First-principles data

- InGe2NbO8 (I-4m2): r2SCAN meta-GGA density 5.824 g/cm³, mean distance to the nearest neighbour 1.803 Å, lattice constant a 6.615 Å, lattice constant c 6.268 Å, mean distance from the In site to its 8 nearest neighbours 2.254 Å
- Pb3Zn2STe4 (Cm): r2SCAN meta-GGA density 6.068 g/cm³, mean distance to the nearest neighbour 2.697 Å, lattice constant b 4.385 Å, lattice constant c 13.14 Å, mean distance from the Pb site to its 4 nearest neighbours 3.110 Å
- monoclinic Cd1 Mg2 S2 Se2 Zn1 (C2): r2SCAN meta-GGA density 3.856 g/cm³, mean distance to the nearest neighbour 2.429 Å, lattice constant a 12.80 Å, lattice constant b 5.809 Å, lattice constant c 5.805 Å, β of the conventional cell 116.5 °
- orthorhombic Ag2 Ge1 S2 Te2 Zn1 (Fmm2): r2SCAN meta-GGA density 5.413 g/cm³, mean distance to the nearest neighbour 2.442 Å, lattice constant a 7.915 Å, lattice constant b 8.431 Å, lattice constant c 12.38 Å, mean distance from the Zn site to its 4 nearest neighbours 2.539 Å
- monoclinic B2 F2 O1 Pb1 S2 (Cm): r²SCAN+rVV10 density 4.664 g/cm³, mean distance to the nearest neighbour 1.663 Å, lattice constant a 5.689 Å, lattice constant b 8.569 Å, lattice constant c 5.068 Å, β of the conventional cell 90.86 °
- Li3N (Pm-3m): r2SCAN meta-GGA density 1.004 g/cm³, mean distance to the nearest neighbour 1.931 Å, lattice constant a 3.862 Å, mean distance from the Li site to its 2 nearest neighbours 1.931 Å; vs experiment: Li3N (hexagonal, P6/mmm): density = 1.27 g/cm³ (298 K)
- orthorhombic titanium orthosilicate (Cmmm): r2SCAN meta-GGA density 4.249 g/cm³, mean distance to the nearest neighbour 1.822 Å, lattice constant a 6.223 Å, lattice constant b 6.292 Å, lattice constant c 2.794 Å, mean distance from the Ti site to its 6 nearest neighbours 1.943 Å
- trigonal Pt1 S5 Se5 Ti4 (P3m1): r²SCAN+rVV10 density 5.025 g/cm³, mean distance to the nearest neighbour 2.468 Å, lattice constant a 3.509 Å, lattice constant c 29.19 Å, mean distance from the Pt site to its 6 nearest neighbours 2.429 Å